| Compound | Space group | System | Theory | Remark | Result |
|---|---|---|---|---|---|
| c-BN | - | nearest-neighbor C_B–S_N pair, charge +1, spin 1/2, about C3v symmetry, nucleus: B with 4 N at 1.55 to 1.61 Å, 2.6 Å from the atom with the most spin, mean of 6 alike | r²SCAN on HSE06 geometries | - | ¹¹B quadrupolar coupling constant CQ 0.62 MHz; net spin within the atom's Voronoi cell 0.010 electrons |
| gas-phase dissociative electron attachment e⁻ + TaCl4(Me-amd) → TaCl3(Me-amd)⁻ + Cl | - | Me-amd: N,N'-dimethylacetamidinato | r²SCAN-D4//ωB97X-D3(BJ) | not checked against measurements; a ground state's spin is unsure | thermochemical reaction threshold ΔE(0 K) 2.97 eV |
| non-crystalline In–Ga–Zn oxide with [In]:[Ga]:[Zn] = 1:2:1 | - | O atom (bonded to 2 Ga and 1 Zn; 3.07 Å from the defect) at interstitial H (charge -1; as a hydroxyl; nearest metals Zn at 2.5 Å, Ga at 2.5 Å, Ga at 2.6 Å, Zn at 2.9 Å and Ga at 3.1 Å) | DFT (r2SCAN) | not checked against measurements; a learned potential made the glass; it may ionize in a larger cell; metals trap two of the electrons, and in HSE06 such forms are almost never as stable as charge +1; includes a lasting rearrangement of the glass; without the cell's charged background, about 0.2 eV higher per unit of positive charge; with the core hole its sign may differ | initial-state ΔBE(O 1s) vs. the O mean in the defect-free film 0.11 eV; defect-induced initial-state shift in the O 1s binding energy of the same atom -0.60 eV |
| α-cristobalite SiO2(101) with 4.9 single silanols per nm² | - | reaction Y-O-H* + TiCl4 → Y-O-TiCl3* + HCl (next cycle's ligand exchange; following O-H* + YCp3 → O-Y(C5H5)2* + CpH and then O-Y(C5H5)2* + H2O → O-Y(C5H5)(OH)* + CpH and then O-Y(C5H5)(OH)* + H2O → O-Y(OH)2* + CpH; the grafted Y is bonded to three O and one OH of the surface), 1.63 nm² cell | r²SCAN+rVV10 | a surface group had already gained or lost an atom, unlike in the equation; the starting fragment isn't quite the equation's | vacuum-referenced highest occupied level of the unreacted slab -6.86 eV; vacuum-referenced LUMO level of the slab prior to the reaction -1.23 eV; change in the supercell dipole moment along the outward surface normal from the pre-reaction surface to the TS -0.42 e Å |
| Ru | P63/mmc | ordered alloy with Se substituting for 1 of 16 Ru atoms, neutral Ru15Se cell of symmetry Pm, in tension along [0001], other stresses relaxed | DFT (r2SCAN) | run without spin, though a magnetic state lies lower at the highest stress; the cell distorts with no load, and only one orientation of that was followed | lateral strain in the [2-1-10] direction at 1% elongation -0.3 %; lateral strain in the [2-1-10] direction at 2.5% elongation -0.6 %; lateral strain in the [2-1-10] direction at 5% elongation -1.0 %; lateral strain in the [2-1-10] direction at 7.5% elongation -1.4 %; lateral strain in the [2-1-10] direction at 8.8% elongation -1.6 %; lateral strain in the [2-1-10] direction at 10% elongation -1.8 % |
| a free-standing (-111) film of 6 cation layers cut from monoclinic (P21/c) ZrO2 | - | with 2 H2O taken up on each face, doped with 1 Ge for Zr per 44 Å² cell, dopants in the second cation layer | LDA on r²SCAN+rVV10 geometries | the same calculation in r2SCAN+rVV10 missed its lab check | energy change on moving Ge from the film's middle to the site, negative if favorable -0.110 eV per Ge |
| regular Al-O bond near the interface of SiO2 on the polar faces of Al0.25Ga0.75N | - | 0.1 Å into the amorphous SiO2 from interface 1, the metal face, (0001), of Al0.25Ga0.75N against SiO2, total charge 0, reaction: Al-O + H2 → Al-H + H-O | hybrid DFT (HSE06) | one path at one site in one model; not checked against measurements | Ea,rev 0.12 eV |
| H-passivated Ge(111) (one H per top Ge atom) in which 2.4 H/nm² have been swapped for F | - | 1.25 nm² cell | r²SCAN+rVV10 | - | initial mean Bader charge of surface Ge later bonded to 1 added F 0.31 e; post-modification mean Bader charge of surface Ge bound to 1 added F 0.66 e; mean Ge–Ge back-bond length before modification, for back bonds that stay intact, surface Ge bonded to 1 of the added F 2.438 Å; mean interatomic distance along intact Ge–Ge back bonds in the modified surface, for surface Ge binding 1 added F 2.439 Å |
| a-GaZnO (Ga:Zn = 2:1) | - | Zn atom (bonded to 5 O at 1.93 to 2.46 Å), defect-free, quenched sample 7 | LAK on r²SCAN geometries | such values missed their lab check; a learned potential made the glass | ⁶⁷Zn quadrupolar coupling constant C_Q -14.8 MHz |
| reaction Rh(acac)(cod)* → Rh(acac)* + cod* on Rh(211) precovered with 4.5 Si per nm² | - | 1.78 nm² cell, acac: acetylacetonate, cod: 1,5-cyclooctadiene | RPBE//rev-vdW-DF2 | the clean surface was searched harder than the layer; DFT didn't follow the whole path; it binds differently on the clean surface | transition-state energy relative to that on the clean surface, both referenced to the gas phase 0.97 eV |
| gaseous In(EtCp)Me2 | - | name: (ethylcyclopentadienyl)dimethylindium | binary-encounter-Bethe (BEB) theory on G0W0 levels//ωB97X-D3(BJ) | not checked against measurements | electron energy at the ionization cross section maximum 71 eV |
| slab model of the orthorhombic Pca21 HfO2 (101) surface (free-standing, 8 cation layers) | - | polar axis c, with 3 H2O taken up on each face per 36 Å² cell | r²SCAN+rVV10 | not checked against measurements; it may have no barrier to the lower form; only metastable | relative change in interlayer spacing from the bulk value for cation layers 1 and 2 (layer 1 at the positive face of the polarisation) -9.7 %; relative change in interlayer spacing from the bulk value for cation layers 2 and 3 (layer 1 at the positive face of the polarisation) 2.7 %; relative change in interlayer spacing from the bulk value for cation layers 3 and 4 (layer 1 at the positive face of the polarisation) 1.0 %; relative change in interlayer spacing from the bulk value for cation layers 4 and 5 (layer 1 at the positive face of the polarisation) 1.0 %; relative change in interlayer spacing from the bulk value for cation layers 5 and 6 (layer 1 at the positive face of the polarisation) 1.9 %; relative change in interlayer spacing from the bulk value for cation layers 6 and 7 (layer 1 at the positive face of the polarisation) 1.0 % |
| ScAl | Pm-3m | Nb_Al | RPBE on r²SCAN geometries | not checked against measurements | defect formation energy of dissolved Nb, chemical potentials fixed by bulk Nb and bulk Al 0.24 eV |
| perovskite-phase BaZrO3 with 1 zirconium substituted for barium and 1 barium vacancy for every 8 formula units | - | lowest arrangement found, stress-free, space group Pmm2, pseudocubic axes a ≤ b ≤ c | DFT (PBEsol) | the same calculation in PBEsol on the r2SCAN+rVV10 structure missed its lab check | ε∞ along a 5.02; bb component of the electronic dielectric tensor 4.93; c-axis electronic dielectric constant 4.73 |
| gas-phase dissociative ionization e⁻ + NbF4(OiPr) → NbF4 + OiPr⁺ (rearranged) + 2 e⁻ | - | - | B2GP-PLYP-D3(BJ)//ωB97X-D3(BJ) | not checked against measurements | thermochemical reaction threshold ΔE(0 K) 9.80 eV |
| rutile GeO2 | - | Y_Ge, charge 0, spin 1/2, about Cs symmetry, nucleus: O with 3 Ge at 1.88 to 1.93 Å, 2.58 Å from the atom with the most spin, mean of 2 alike | hybrid DFT (HSE06) | - | net p-electron spin within the atom's projector augmented-wave sphere 0.038 electrons |
| tetragonal P42/nmc ZrO2 with Nd substituting 6.25% of the cation sites and charge-compensating vacancies on 1.56% of the O sites | - | clamped to the polar phase's (111) plane at +2% biaxial strain, in its own lowest orientation, one quasi-random Zr30Nd2O63 cell | r²SCAN+rVV10 | not checked against measurements; the tetragonal cell is distorted, and is tetragonal only on average | shortest lattice parameter of the pseudocubic cell 5.143 Å; intermediate-length cell edge in the pseudocubic setting 5.145 Å; longest cell edge in the pseudocubic setting 5.273 Å |
| amorphous In-Ga-Zn oxide (In:Ga:Zn = 4:1:1) | - | O atom (bonded to 2 In and 1 Zn at 1.85 to 2.23 Å), defect-free, quenched sample 7 | r²SCAN with semicore states | such values missed their lab check; a learned potential made the glass | ¹⁷O quadrupole coupling constant (C_Q) 4.11 MHz |
| elementary step HCHO* → CH2* + O* on CH2CHCH2-covered Ir(111) with 2.9 preadsorbed CH2CHCH2 per nm² | - | 1.03 nm² cell | r²SCAN+rVV10//rev-vdW-DF2 | not checked against measurements | energy change of the surface reaction, each species adsorbed on its own -0.33 eV |
| (2×1)-reconstructed Si(100) surface with each dimer capped by one NH2 and one H and all NH2 on the same side of the row | - | band of the Si-N stretch of NH bonded to Mo and Si (mixed with the Mo-N stretch of NH bonded to Mo and Si; the higher in wavenumber of 2 such; one mode per cell) at the reacting site after the step N-H* + MoO2Cl2 → N-MoO2Cl* + HCl, 1.2 nm² cell | r²SCAN+rVV10 | not checked against measurements; the product may have lower forms | integrated IR absorption intensity per cell, polarised along the surface normal 70 km/mol |
| reaction Ni(CH2CHCH2)(Cp)* → Ni(cyclo[CCHCHCHCH])(CH2CHCH2)* + H* on Al/Ni-terminated NiAl(110) precovered with 4.3 C2H5 per nm² | - | 0.94 nm² cell | harmonic transition-state theory on rev-vdW-DF2 | this method missed its lab check on clean surfaces' barriers; the layer rearranges into a higher form than its reference, and a lower one may exist; may be too fast, as any rise to the separated fragments isn't counted | log₁₀ of the forward rate constant kf (s⁻¹) at 200 °C 1.5; log₁₀ of the forward rate constant kf (s⁻¹) at 300 °C 3.3; log₁₀ of the forward rate constant kf (s⁻¹) at 400 °C 4.6; log10 of the reactive sticking probability at 300 °C, assuming no blocking by the layer -10.5 |
| clean, distorted cubic TaN(100) surface | - | surface N atom (bonded to H and Ta; 1.7 Å above the adsorbate-free surface's top heavy atom) beside reacted H2Se (split into HSe (on Ta) and H (on N)), coverage 0.65 per nm² | r²SCAN+rVV10 | the thin slab distorts; the surface is metastable, as it has a lower form; other products may be lower | N–H bond length 1.01 Å; N–Ta bond length 1.76 Å |
| AlN (P63mc) with Si on 2.78% of the Al sites (1.3×10²¹ cm⁻³) | - | periodic array of neutral dopants, at the undoped r2SCAN lattice, site symmetry m, no spin-orbit coupling | LAK on r²SCAN geometries | not checked against measurements; another form is close in energy, and other methods may prefer it | impurity potential seen by electrons 0.80 eV from EC at a crystal momentum transfer of 0.63 Å⁻¹ (rms matrix element × V_cell) 46 eV Å³ |
| beta-Si3N4 | - | nearest-neighbor C_Si–V_N pair, on the N site with 3 Si neighbours at a mean 1.74 Å, net spin 1 μB at charge 0 and 0 μB at charge -1, in a metastable form at charge 0 | DFT (r2SCAN) | this method missed its lab check | trap level Et − Ev (-1/0) 2.91 eV; trap depth Ec − Et (-1/0) 2.08 eV |